First-principles data

formula & space group & case & theory & remark & result \\
\hline
rhombohedral PdGeTe$_3$ & R$\bar{3}$m, #166 & - & r2SCAN+rVV10 & - & crystallographic density D$_x$ 7.21 g cm⁻³; decomposition energy (negative if stable) 8 meV/atom; cohesive energy (E$_{coh}$) 3.43 eV per atom; electronic DOS g(E$_F$) 0.60 per eV per atom \\
monoclinic TiNbGaGe$_3$ & C2, #5 & - & DFT-r2SCAN & - & formation energy -0.37 eV per atom \\
tetragonal B$_2$CS & I$\bar{4}$2d, #122 & - & DFT-HSE06 & - & mean atomic volume 8.7 A^3/atom \\
monoclinic KBiNiTeO$_6$ & Pc, #7 & - & r2SCANh & - & formation energy -1.36 eV per atom \\
orthorhombic Ni$_2$FeO$_2$(BO$_3$) & Pbam, #55 & - & a learned potential, on slabs that it relaxed and DFT didn't & - & mean surface energy γ of the equilibrium morphology (slabs relaxed by ML force field, not by DFT) 1.58 J m-2; fractional contribution of the dominant facet family to the Wulff surface area, using MLFF-relaxed rather than DFT-relaxed slabs 38 %; Wulff shape flatness (MLIP-relaxed slabs, no DFT relaxation) 1.29; equilibrium morphology elongation (slabs optimised with an ML potential, not with DFT) 1.24; Wulff shape sphericity (MLIP-relaxed slabs, no DFT relaxation) 0.89 \\
Ga4As3N & P-43m & - & DFT-r2SCAN & - & crystallographic density D$_x$ 5.54 g cm⁻³; decomposition energy (negative if stable) 221 meV/atom; cohesive energy (E$_{coh}$) 3.38 eV per atom; electronic DOS g(E$_F$) 0.05 per eV per atom \\
monoclinic Pd$_6$Ge$_5$Sb & P2$_1$/m, #11 & (0 0 1) slab & RPBE & - & adsorption energy of atomic carbon at the GGA-RPBE level 4.12 eV; RPBE adsorption energy of CH$_3$ 1.03 eV; ΔE_C* − ΔE_CH$_3$* from RPBE 3.09 eV \\
Zr4W3Mo3Si2 & P-6m2 & (10-13) surface & DFT-r2SCAN & - & γ$_{surf}$ 2.55 J m-2 \\
L12 TiRh$_3$ & - & - & DFT-r2SCAN & - & net magnetic moment μ 0.00 μ_B/atom \\
trigonal RbPt$_2$IrSe$_6$ & P$\bar{3}$1m, #162 & - & r2SCAN+rVV10 & - & mean atomic volume 28.6 A^3/atom \\
tetragonal ordered In$_{0.2}$Ga$_{0.8}$N & I$\bar{4}$, #82 & - & DFT-r2SCAN & - & net magnetic moment μ 0.00 μ_B/atom \\
BaCa3Mg8N8 & P-3m1 & - & an estimate of Ce³⁺'s light (r2SCAN+U ΔSCF and a learned potential's force constants) & - & estimated Ce³⁺ Stokes shift 0.24 eV; estimated FWHM of each of the two Ce³⁺ emission bands at room temperature 204 meV \\
BaNiO3 & R-3m & - & r2SCAN+U & - & crystallographic density D$_x$ 6.26 g cm⁻³; decomposition energy (negative if stable) 57 meV/atom; electronic DOS g(E$_F$) 0.28 per eV per atom \\
triclinic TiAgGe$_2$ & P$\bar{1}$, #2 & - & DFT-r2SCAN & - & bulk modulus 107 GPa \\
ZnWN2 & R3m & - & DFT-r2SCAN & - & crystallographic density D$_x$ 10.90 g cm⁻³; decomposition energy (negative if stable) 15 meV/atom; cohesive energy (E$_{coh}$) 5.19 eV per atom \\
rhombohedral Bi$_6$TaO$_{12}$ & R$\bar{3}$, #148 & - & DFT-r2SCAN & - & net magnetic moment μ 0.00 μ_B/atom \\
orthorhombic Co$_9$GeSi$_2$ & Pmmn, #59 & - & DFT-r2SCAN & - & mean atomic volume 10.9 A^3/atom \\
LaAgTe2 & P21/c & - & r2SCAN+rVV10 & - & net magnetic moment μ 0.00 μ_B/atom \\
cubic MgPt$_3$ & Pm$\bar{3}$m, #221 & (2 1 1) slab & DFT-r2SCAN & - & γ$_{surf}$ 1.85 J m-2 \\
cubic Sr$_6$Zn$_3$In$_2$Sn$_2$Se$_{16}$ & I2$_1$3, #199 & - & r2SCAN+rVV10 & - & net magnetic moment μ 0.00 μ_B/atom \\
cubic Ba$_2$AlPaO$_6$ & Fm$\bar{3}$m, #225 & - & DFT-HSE06 & - & calculated minimum direct band gap 5.16 eV \\
Zn$_2$SiO$_4$ phase II & - & (1 1 0) slab, against: CdTe & DFT-r2SCAN & about 2.1 eV less on a face of like energy & IE (semilocal DFT) 8.81 eV; E$_{vac}$ − E$_{CBM}$ (semilocal DFT) 5.42 eV \\
CoPtN & P4/mmm & - & DFT-r2SCAN & - & mean atomic volume 11.8 A^3/atom \\
monoclinic Sr$_2$MgTeO$_6$ & C2/m, #12 & (0 0 1) slab & DFT-r2SCAN & - & γ$_{surf}$ 1.41 J m-2 \\
monoclinic NaAgMgSnO$_4$ & P2$_1$/c, #14 & (1 1 $\bar{1}$) slab & r2SCAN+rVV10 & - & γ$_{surf}$ 1.23 J m-2 \\
hexagonal ZrPt & P6$_3$/mmc, #194 & - & DFT-r2SCAN & - & crystallographic density D$_x$ 11.53 g cm⁻³; cohesive energy (E$_{coh}$) 6.67 eV per atom; electronic DOS g(E$_F$) 0.709 per eV per atom \\
monoclinic CuNO$_3$ & Cc, #9 & - & r2SCAN+U+rVV10 & - & mean atomic volume 11.6 A^3/atom \\
monoclinic LaYCu$_6$Ga$_4$Rh$_4$O$_{24}$ & P2/m, #10 & neutral Cu vacancy & DFT-r2SCAN & - & change in total cell magnetization due to one vacancy 2.91 Bohr magnetons \\
orthorhombic Ca$_6$Cu$_6$BiSbP$_4$ & Amm2, #38 & - & r2SCAN, harmonic & - & min ω$_{opt}$(Γ) (r2SCAN, < 0 if imaginary) 59 cm^-1; ω$_{max}$(Γ) (r2SCAN, no LO-TO splitting) 338 cm^-1; lowest cell-doubling phonon frequency (r2SCAN, negative if imaginary) 49 cm^-1; largest-magnitude imaginary frequency in the r2SCAN phonon spectrum (shown as negative, 0 if none) 0 cm^-1; maximum phonon frequency (r2SCAN) 339 cm^-1; first moment of the normalized r2SCAN phonon density of states 169 cm^-1 \\
orthorhombic WMn$_2$Pt$_5$ & Cmmm, #65 & - & DFT-r2SCAN & - & modulus of rigidity (G) 103 GPa; E 268 GPa \\
LiMn2(PO4)2·2H2O & P1 & - & r2SCAN+U & - & bulk modulus 65 GPa \\
triclinic Cu$_5$In$_{17}$Se$_{28}$ & P1, #1 & - & r2SCAN+rVV10 & - & mean atomic volume 26.2 A^3/atom \\